PBEsol ΔSCF on HSE06 geometries predicts that an O atom (bonded to 2 Si at 1.61 to 1.62 Å with an angle of 129°; 4.8 Å from the defect's centre; 6.1 Å into the amorphous SiO2 from the other interface) at interstitial H (charge -1; 5.2 Å into the amorphous SiO2 from the interface) in a stack of layer of (001)-oriented m-HfO₂ with an amorphous SiO₂ underlayer (remark: atoms' shifts narrowly missed their lab check; one small model of the interface; includes this model's interface dipole) has an O 1s BE shift vs. the mean BE inside defect-free m-HfO₂ of 1.08 eV, an initial-state O 1s binding-energy shift with respect to the mean peak position inside the monoclinic HfO₂ without the defect of -0.63 eV and a core-hole screening contribution to the O 1s binding energy shift, referenced to the average over interior sites of defect-free m-HfO₂ of 1.71 eV.
LAK ΔSCF on r²SCAN geometries gives an O atom (neighbours Ga at 1.89 Å (which has 4 O), Zn at 1.96 Å (4 O), In at 2.24 Å (5 O), Zn at 2.27 Å (5 O)) in amorphous oxide with a metal composition of In:Ga:Zn = 5:1:6 (quenched, defect-free, sample ID 6) (remark: not checked against measurements; a learned potential made the glass) an O 1s binding energy relative to the average for oxygen in the defect-free film of 0.42 eV.
LAK ΔSCF on r²SCAN geometries gives an O atom (neighbours Zn at 1.93 Å (which has 4 O), In at 2.16 Å (6 O), In at 2.21 Å (5 O), In at 2.23 Å (5 O); 2.73 Å from the defect) at an O vacancy holding one H (charge +1; as H on metal; the missing O was bonded to 2 In and 2 Zn; nearest metals Zn at 1.9 Å, In at 2.1 Å, Zn at 2.6 Å, In at 3.0 Å and In at 3.6 Å) in amorphous In-Zn oxide (In:Zn = 1:1) (remark: not checked against measurements; a learned potential made the glass; without the cell's charged background, about 0.2 eV higher per unit of positive charge) an O 1s binding energy relative to the average for oxygen in the defect-free film of 0.39 eV.
HSE06 ΔSCF on r²SCAN geometries predicts that an O atom (neighbours In at 2.05 Å (which has 4 O), In at 2.12 Å (6 O), In at 2.15 Å (6 O); 2.65 Å from the defect) at interstitial H (charge -1; as H on metal; nearest metals In at 2.0 Å, In at 2.1 Å, In at 2.1 Å, In at 2.4 Å and In at 4.0 Å) in amorphous In-Ga mixed oxide with a molar In-to-Ga ratio of 3:1 (remark: not checked against measurements; a learned potential made the glass; usually not the lowest form at this charge; without the cell's charged background, about 0.2 eV higher per unit of positive charge) has an O 1s binding energy relative to the average for oxygen in the defect-free film of -0.14 eV.